{"compound": "TiNb5W2Al4", "space_group": "I4mm", "system": "+3.6% shear strain between [110] and [001]", "method": "DFT-PBEsol", "density of states within about 0.4 eV of the Fermi level [states/eV per atom]": 0.747, "energy relative to the unstrained cell [meV/atom]": 4.626, "shear stress [GPa]": 2.531}
{"compound": "Cs3LaY2S6", "space_group": "Cm", "method": "DFT (r2SCAN)", "remark": "without LO-TO splitting", "highest zone-center phonon [cm-1]": 263}
{"compound": "ordered ZnSn0.5Si0.5P2", "space_group": "I-4", "method": "DFT-PBEsol", "highest zone-centre vibration of the computed cell [cm⁻¹]": 455.5}
{"compound": "RbAuSeO2", "space_group": "C2/c", "method": "DFT (r2SCAN)", "static dielectric constant": 6.4}
{"compound": "bismuth tetratitanate (Bi2Ti4O11)", "space_group": "C2/m", "system": "+1% strain along [010], no Poisson relaxation", "method": "hybrid DFT (HSE06)", "remark": "without LO-TO splitting", "highest zone-center phonon [cm-1]": 911}
{"compound": "ordered Ta0.5Nb1.5Au", "space_group": "Amm2", "system": "using the TaMo3Au2 cell parameters", "method": "PET-OMAD-S (machine-learned potential)", "remark": "without LO-TO splitting", "highest zone-center phonon [cm-1]": 240}
{"compound": "L12 Ni3Ge", "space_group": "Pm-3m", "system": "(111)-plane biaxial strain: -3%", "method": "DFT (r2SCAN)", "remark": "doubtful: the average over energy may be far from the value at the Fermi level itself, and can even change the other way", "density of states within about 0.2 eV of the Fermi level [states/eV per atom]": 0.547}
{"compound": "CsCa4P2As", "space_group": "P4/mmm", "method": "DFT (r2SCAN)", "electron effective mass [m_e]": 0.54}
{"compound": "Ba2NiZn", "space_group": "R3m", "method": "r2SCAN+rVV10", "formation energy [eV/atom]": -0.08}
{"compound": "Sn2Si2CGe3", "space_group": "Amm2", "system": "6 GPa", "method": "hybrid DFT (HSE06)", "remark": "without LO-TO splitting", "highest zone-center phonon [cm-1]": 576}
{"compound": "Al4N3P", "space_group": "P-43m", "method": "hybrid DFT (HSE06)", "calculated band gap [eV]": 0.60}
{"compound": "Mn2ZnGaGe2", "space_group": "Cmcm", "method": "hybrid DFT (HSE06)", "remark": "doubtful", "volume [Å³/atom]": 17.5}
{"compound": "B2 rhodium aluminide", "method": "SCAN", "density of states within about 0.2 eV of the Fermi level [states/eV per atom]": 0.230, "mean Fermi velocity [10⁵ m/s]": 5.293}
{"compound": "CdGaAsSe", "space_group": "R3m", "method": "hybrid DFT (HSE06)", "calculated smallest direct gap [eV]": 0.939}
{"compound": "Pd5Sn", "space_group": "R32", "method": "DFT (r2SCAN)", "volume [Å³/atom]": 15.6}
{"compound": "Sc2AsPS8", "space_group": "P1", "method": "DD-PBE0", "calculated band gap [eV]": 2.57}
{"compound": "H2AlCl5", "space_group": "P1", "method": "DD-r2SCANH", "calculated band gap [eV]": 9.15}
{"compound": "AlCdInO4", "space_group": "R3m", "method": "SCAN0", "calculated band gap [eV]": 3.56}
{"compound": "ScNi4Pb", "space_group": "Cmmm", "method": "MACE-MPA-0 (machine-learned potential)", "shear modulus (Hill average) [GPa]": 45.66, "Young's modulus (Hill average) [GPa]": 121.5, "Poisson's ratio (Hill average)": 0.330, "longitudinal speed of sound in a polycrystal [km/s]": 4.518, "transverse speed of sound in a polycrystal [km/s]": 2.275, "elastic Debye temperature [K]": 306.1}
{"compound": "CaPbSe2", "space_group": "Cmmm", "method": "rev-vdW-DF2", "volume [Å³/atom]": 28.5}
{"compound": "Y2PdCuAl4", "space_group": "Amm2", "method": "DFT-PBEsol", "formation energy [eV/atom]": -0.66}
{"compound": "LaRhPt", "space_group": "Imma", "method": "MACE-MPA-0 (machine-learned potential)", "volume [Å³/atom]": 19.7}
{"compound": "ordered SnS0.6Se0.4", "space_group": "R-3m", "method": "DFT-PBEsol", "lowest optical phonon at the zone centre (negative if imaginary) [cm⁻¹]": 29.51}
{"compound": "ordered Sc0.625Ga0.375N", "space_group": "P4mm", "system": "using the Sc5Al3N8 cell parameters", "method": "DD-RSH-CAM", "calculated band gap [eV]": 1.64}